DFT (PBE) run on AlScGaInO6 (Cm), (001) plane strained biaxially by +1.5% finished: energy relative to the unstrained cell = 4.501 meV/atom, mean in-plane stress, positive in tension = 4.142 GPa
MACE-MPA-0 (machine-learned potential) run on TaTiSr2O6 (P4/mmm), -3% [100] uniaxial strain finished: energy relative to the unstrained cell = 11.75 meV/atom, uniaxial stress, positive in tension = -10.18 GPa
MACE-MPA-0 (machine-learned potential) run on V2BiTaLi4O12 (R3), (0001) biaxial strain, ε∥ = +2.4%, ε⊥ = 0 finished: energy relative to the unstrained cell = 8.036 meV/atom, mean in-plane stress, positive in tension = 4.740 GPa
rev-vdW-DF2 run on C (Fmmm), +2% uniaxial deformation along [100], cell otherwise fixed finished: energy relative to the unstrained cell = 11.04 meV/atom, uniaxial stress, positive in tension = 19.99 GPa
PET-OMat-S (machine-learned potential) run on β-MoSi2 (P6_222), (0001) biaxial strain, ε∥ = +3%, ε⊥ = 0 finished: energy relative to the unstrained cell = 30.75 meV/atom, mean in-plane stress, positive in tension = 11.15 GPa
DFT (PBEsol) run on PbGeC2 (P-4m2), +2% [110] uniaxial strain finished: energy relative to the unstrained cell = 3.009 meV/atom, uniaxial stress, positive in tension = 3.378 GPa
PBE+D3(BJ) run on SnSSe (C2/m), +2% uniaxial strain along [010] finished: energy relative to the unstrained cell = 2.739 meV/atom, uniaxial stress, positive in tension = 1.858 GPa
PET-OMAD-S (machine-learned potential) run on ordered Sc0.5Ga0.5N (P4/mmm), (100) biaxial strain, ε∥ = +1%, ε⊥ = 0 finished: energy relative to the unstrained cell = 3.494 meV/atom, mean in-plane stress, positive in tension = 5.282 GPa
r2SCAN meta-GGA run on Y2ScAlO6 (P-6m2), +1% biaxial strain in the (0001) plane finished: energy relative to the unstrained cell = 2.048 meV/atom, mean in-plane stress, positive in tension = 2.542 GPa
rigid-ion Morse (force field) run on ZrGe3O8 (C222), (001) plane strained biaxially by +1% finished: energy relative to the unstrained cell = 2.203 meV/atom, mean in-plane stress, positive in tension = 3.119 GPa
r2SCAN meta-GGA run on chalcopyrite BeSiN2, +2.4% [001] uniaxial strain finished: energy relative to the unstrained cell = 5.011 meV/atom, uniaxial stress, positive in tension = 8.292 GPa
PET-MAD-S 1.6 (machine-learned potential) run on In8P6AsSb (Cm), +1.12% shear strain between [001] and [010] finished: energy relative to the unstrained cell = 0.378 meV/atom, shear stress = 0.372 GPa
Stillinger-Weber (force field) run on WS2, free-standing 2D crystal, +1% equibiaxial in-plane strain finished: energy relative to the unstrained cell = 2.698 meV/atom, mean in-plane stress, positive in tension = 1.494 N/m
DFT (PBE) run on Ge3Si (P3m1), +3.6% shear strain between [1-100] and [0001] finished: energy relative to the unstrained cell = 3.657 meV/atom, shear stress = 1.426 GPa
SevenNet-l3i5 (machine-learned potential) run on ordered Sn0.5Ge1.5SiN4 (Pm), (001) biaxial strain, ε∥ = +3.6%, ε⊥ = 0 finished: energy relative to the unstrained cell = 32.81 meV/atom, mean in-plane stress, positive in tension = 11.10 GPa
DFT (PBE) run on Ba2PbSn3O9 (P4/mmm), +1% uniaxial strain along [100] finished: energy relative to the unstrained cell = 0.833 meV/atom, uniaxial stress, positive in tension = 2.017 GPa
EAM (force field) run on A15 AlMo3 (Pm-3n), (001) plane strained biaxially by +2.4% finished: energy relative to the unstrained cell = 24.45 meV/atom, mean in-plane stress, positive in tension = 9.747 GPa
DFT (PBE) run on ordered In0.5Al0.5Bi (P-4m2), (001) plane strained biaxially by +1.6% finished: energy relative to the unstrained cell = 2.803 meV/atom, mean in-plane stress, positive in tension = 0.747 GPa
DFT (PBEsol) run on NiPd3Co4 (Amm2), (001) biaxial strain, ε∥ = -3%, ε⊥ = 0 (remark: doubtful) finished: energy relative to the unstrained cell = 38.18 meV/atom
rev-vdW-DF2 run on β-P4S5, +0.75% [001] uniaxial strain finished: energy relative to the unstrained cell = 0.057 meV/atom, uniaxial stress, positive in tension = 0.145 GPa
WC run on ordered In0.75Ga0.25Te0.5Se0.5 (F222), +2% [001] uniaxial strain finished: energy relative to the unstrained cell = 1.496 meV/atom, uniaxial stress, positive in tension = 0.819 GPa
PET-OMat-S+D3(BJ) (machine-learned potential) run on ordered Ga1.5Al0.5O3 (Cm), +2% [010] uniaxial strain finished: energy relative to the unstrained cell = 3.517 meV/atom, uniaxial stress, positive in tension = 5.337 GPa
SevenNet-0 (machine-learned potential) run on Ta2O5 (Cmmm), +1.5% [100] uniaxial strain finished: energy relative to the unstrained cell = 2.279 meV/atom, uniaxial stress, positive in tension = 3.464 GPa
DFT (PBE) run on YScInN3 (I4mm), -1% biaxial strain in the (100) plane finished: energy relative to the unstrained cell = 3.032 meV/atom, mean in-plane stress, positive in tension = -3.621 GPa